Computed values

| Compound | Symmetry | Theory | Result |
|---|---|---|---|
| cerium protactinium uranium nitride (Ce4Pa3UN8) | R-3m | DFT-r2SCAN | shortest U–N bond length 2.37 Å; shortest Pa–N bond length 2.40 Å; shortest Ce–N bond length 2.61 Å |
| SrLuCuSe2S | Cmcm | DFT-r2SCAN | average electron effective mass 0.52 m_e |